Simulation summary

ωB97M-V/C-PCM//B3LYP-D4 gives the aqueous scission of the silicon–oxygen bond in Si(OSiH$_{3}$)(OH)$_{2}$-OH (a molecular model for SiO$_{2}$) by HF in the presence of H$_{3}$O⁺ (3 further explicit waters, etchant at 1 mol/L, its parts already together, associative path) (remark: this method missed its lab check; the change with temperature is unreliable) a log₁₀(k$_{TST}$/s⁻¹) per bond (80 °C, [preassociated etchant] = 1 M) of 0.5. LDA gives yttrium- and fluorine-doped TiO$_{2}$ anatase (2 Y in place of titanium and 2 F in place of oxygen in 8 formula units) (lowest arrangement found, stress-free, space group P-1, the ideal anatase cell's axes a ≤ b, single domain at 0 K and fixed strain) (remark: the same calculation in r2SCAN+rVV10 missed its lab check; the anatase cell is partly reconstructed) an average total (electronic + ionic) dielectric constant of 41.9, an a-axis static dielectric constant of 41.1, a static relative permittivity along the b axis of 57.2 and a total (ionic + electronic) dielectric constant in the c direction of 27.4. LAK on r2SCAN geometries gives a Ga atom (bonded to 4 O at 1.82 to 1.87 Å) (the higher in coupling of 2 such) in non-crystalline InGaZnO$_{4}$ (defect-free, quenched sample 7) (remark: such values missed their lab check; a learned potential made the glass; the sign means little, as η is near 1) a ⁷¹Ga quadrupole coupling C_Q (eQV_zz/h) of 15.2 MHz. non-spin-polarized r2SCAN+rVV10//rev-vdW-DF2 gives the reaction CH2NH2* → CH2* + NH2* on Cu(111) (remark: the same calculation in rev-vdW-DF2 missed its lab check; these minima needn't be the lowest) a forward E$_{b}$ with the local minimum just ahead of the TS on the path as initial state of 1.325 eV and a barrier of the reverse reaction from the nearest minimum on the product side of the transition state of 0.675 eV. scalar-relativistic r2SCAN gives the Tc + Ta system (two neutral atoms in free space) (lowest electronic state found, head-on collision, by centre-of-mass energy) (remark: not checked against measurements) a distance of closest approach r$_{0}$ at E = 300 eV of 0.933 angstrom, a distance of closest approach r$_{0}$ at E = 1000 eV of 0.709 angstrom and a distance of closest approach r$_{0}$ at E = 3000 eV of 0.523 angstrom. r2SCAN+rVV10 gives a cubic ZnO (100) slab model (rock salt, Fm-3m, 4 cation layers, no substrate) (bare) (remark: not checked against measurements) a bond length averaged over cation layer 1 as counted from each of the two surfaces of 2.125 angstrom and a bond length averaged over cation layer 2 as counted from each of the two surfaces of 2.131 angstrom. r2SCAN+rVV10//rev-vdW-DF2 predicts that the reaction SiH2Cl* → SiHCl* + H* on Ni-terminated δ-Ni2Si(100) (axes b < a < c) (remark: not checked against measurements) has an energy of reaction with all species adsorbed separately of 0.35 eV. vdW-DF2 predicts that SF6 adsorbed on bare NiSi(010), in the setting Pnma, whose b is the shortest axis (coverage 0.89 per nm², reacted: split into SF3 (on Ni) and 3 × F (on Si), 3 S-F bonds opened) (remark: not checked against measurements; the thin slab distorts; the surface is metastable, as it has a lower form; other products may be lower) has a reactive adsorption energy from the gas (negative if exothermic) of -7.11 eV. one-shot HSE06 on r2SCAN+rVV10 orbitals and geometries gives an unsupported 4-cation-layer Hf$_{0.5}$Zr$_{0.5}$O$_{2}$ (100) slab cleaved from the tetragonal P42/nmc phase (indexed on a 3.6 × 3.6 × 5.2 Å cell, Hf and Zr in alternate planes, bare) (remark: not checked against measurements; the film left that phase as it relaxed, and what it became depends on the search; the k-mesh can miss a band edge) an ionisation energy I (mean of top and bottom faces) of 6.86 eV, an E$_{ea}$ averaged over the two sides of 1.65 eV and a calculated E$_{g}$ (counting any surface states) of 5.2 eV. rev-vdW-DF2 predicts that RuO$_{3}$(OH)* → RuO$_{4}$* + H* on the Al-terminated RuAl(100) surface (remark: this method missed its lab check) has a barrier height from the adsorbed reactant to the transition state of 1.39 eV. B2GP-PLYP-D3(BJ)//ωB97X-D3(BJ) gives the gas-phase EI fragmentation pathway Rh(CO)(PF$_{3}$) + e⁻ → [Rh(CO)]⁺ + PF$_{3}$ + 2e⁻ (remark: not checked against measurements) a 0 K thermochemical threshold energy of 9.61 eV. rev-vdW-DF2 predicts that an adlayer of CH on Al-terminated γ-TiAl(110) (1.37 nm² cell) (remark: not checked against measurements; the surface itself rearranges) has an average formation energy per adsorbate at a coverage of 8.8 nm⁻², relative to gas-phase CH$_{4}$ and H$_{2}$ of 1.13 eV. r2SCAN gives S interstitial migration in alpha-quartz SiO$_{2}$ (path: the lowest for long-range travel along one line, charge -2) (remark: not checked against measurements) a migration barrier E$_{m}$ of 0.44 eV. LDA predicts that Hf$_{0.5}$Zr$_{0.5}$O$_{2}$:Lu (Pca2₁, 6.25% cation-site substitution, 1.56% of O sites vacant for charge balance) ((001) film at -2% biaxial strain, one quasi-random Hf15Zr15Lu2O63 cell, single domain, axis 1 the long one and 3 along the polarization as counted from fluorite) (remark: not checked against measurements) has a piezoelectric modulus d$_{33}$,f of a laterally clamped film along the surface normal of -2.23 pm/V. transition-state theory on optB88-vdW//r2SCAN+rVV10 predicts that the reaction HfCl4 → HfCl3* + Cl* at a full inhibitor layer of trichloro(propyl)silane (bound by Si(nPr)Cl3 → SiC3H7Cl* + 2 Cl*; 1.3 per nm²) on clean Ru(0001) surface (1.57 nm² cell, gas at 10 Pa) (remark: not checked against measurements; a higher saddle may lie on the way; the inhibitors move aside, over an unknown barrier; with estimated vibrations) has a k$_{B}$ T² d ln k/dT for the reaction from the adsorbed state at 250 °C of 0.43 eV, a lg(k/s⁻¹) for the reaction starting from the adsorbed state, 250 °C of 8.9, a decadic logarithm of the reverse reaction rate constant, k in s⁻¹, at 250 °C of 5.3 and a log10 of the forward rate per site in s⁻¹ at 250 °C, ignoring the reverse reaction of 4.1. a collision-limit estimate on ωB97M(2)//PBE0-D3(BJ) gives the gas-phase reaction Si(NMe2)3(dmp) → Si(NMe2)3 + dmp (dmp: 3-dimethylaminopropyl) (remark: not checked against measurements) an upper-limit estimate of log10(k$_{∞}$ / s⁻¹) at T = 200 °C of -20.2, an upper-limit estimate of log10(k$_{∞}$ / s⁻¹) at T = 300 °C of -12.8 and an upper-limit estimate of log10(k$_{∞}$ / s⁻¹) at T = 400 °C of -7.6. DLPNO-CCSD(T)/CBS//B3LYP-D4 plus ωB97M-V/SMD solvation gives the reaction of the OH⁻ anion with Si(OH)F$_{2}$–OSiH$_{3}$ (model compound for SiO$_{2}$) that cleaves the Si–O linkage in water (3 further explicit waters, etchant at 1 mol/L, an alternative to the lowest path found, associative path) (remark: this method missed its lab check) a free energy of activation ΔG$_{act}$ (25 °C, max. rise from reactants or any prior minimum) of 67.9 kJ mol⁻¹. PBE0-D3(BJ)//ωB97X-D3(BJ) predicts that the gas-phase formation of Mo(OOH)Cl$_{4}$ and HCl from MoCl$_{5}$ and H$_{2}$O$_{2}$ by protonolysis (remark: the same calculation in ωB97M-V missed its lab check on activation energies) has an activation enthalpy ΔH‡ at 298 K for the doublet pathway from isolated reactants of 11.8 kJ mol⁻¹. r2SCAN+rVV10 predicts that an unsupported 8-cation-layer ZrO$_{2}$ (100) slab cleaved from the tetragonal P42/nmc phase (indexed on a 3.6 × 3.6 × 5.2 Å cell, with 1 × (3 O replaced by 2 N) on each face per 37 Å² cell) (remark: not checked against measurements; it may have no barrier to the lower form; only metastable; the k-mesh can miss a band edge) has an electron affinity from the bulk CBM, averaged over both surfaces of 1.84 eV. HISS predicts that a Si dangling bond (backed by two Si and one O) with added Cl near the interface of HfO2/SiO2 on Si(001) (0.6 Å into the Si from interface 1, the upper (001) face of Si against SiO2) (remark: one site in one model; shallow levels aren't counted; a lower structure may be missing) has a thermodynamically stable charge state across the entire band gap of Si of 0.00 e. LC-ωPBE + transition-state theory with a kT/h prefactor predicts that a Si3≡Si• dangling bond near the HfO$_{2}$/Si(001) interface (0.7 Å into the Si from interface 2, the lower (001) face of Si against HfO2, total charge 0, reaction: Si• + H2O → Si-OH + H) (remark: one path at one site in one model; the molecule starts bonded to another atom; the released atom ends up bonded, not free; an end point may not be fully relaxed; more than one step, with one saddle converged; not checked against measurements) has a log10 of the ZPE-corrected forward rate constant in s⁻¹ at 125 °C of 8.4 and a log10 of the ZPE-corrected forward rate constant in s⁻¹ at 400 °C of 10.5. HSE06 on r2SCAN geometries predicts that a metal with a share of the trapped electrons at an O vacancy (charge 0) in amorphous indium gallium zinc oxide with an atomic ratio of In:Ga:Zn = 3:2:1 (remark: such values missed their lab check, which had only other elements; a learned potential made the glass; some sites may ionize in a larger cell; some sites aren't minima in HSE06) has a ¹¹⁵In NMR quadrupolar coupling magnitude abs(C_Q), averaged over 9 In sites of 264 MHz, a minimum magnitude of the ¹¹⁵In quadrupolar coupling constant C_Q over 9 In sites of 157 MHz, a ¹¹⁵In C_Q magnitude (max. of 9 In sites) of 372 MHz and a variability (1 SD) in the magnitude of the ¹¹⁵In QCC (C_Q) across 9 In-occupied sites of 79 MHz. PBEsol on HSE06 geometries predicts that the model's 3 O atoms bonded to four Al in the amorphous Al2O3 in a stack of amorphous Al$_{2}$O$_{3}$ on the ($\bar{2}$01) surface of β-Ga$_{2}$O$_{3}$ (remark: atoms' shifts narrowly missed their lab check; one small model of the interface; the glass has partly ordered; includes this model's interface dipole) has a mean initial-state O 1s binding-energy shift (relative to the mean line inside the β-Ga2O3) of -0.85 eV, a lowest initial-state O 1s binding-energy shift (relative to the mean line inside the β-Ga2O3) of -1.25 eV and a highest initial-state O 1s binding-energy shift (relative to the mean line inside the β-Ga2O3) of -0.56 eV. r2SCAN+rVV10 predicts that (benzene)(1,3-cyclohexadiene)ruthenium adsorbed on bare θ-TaN(0001), ending in Ta (coverage 1.12 per nm², intact) (remark: the program warned about an electronic state; partly dissociated, with a bond stretched by over 18%; the surface is metastable, as it has a lower form) has a shortest adsorbate–surface C–Ta distance of 2.23 angstrom, a shortest adsorbate–surface Ru–Ta distance of 2.62 angstrom, a shortest adsorbate–surface H–Ta distance of 2.00 angstrom, a largest change in ruthenium-carbon bond length on adsorption of 0.749 angstrom, a largest C-C bond length change upon adsorption of 0.099 angstrom and a largest change in carbon-hydrogen bond length on adsorption of 0.092 angstrom.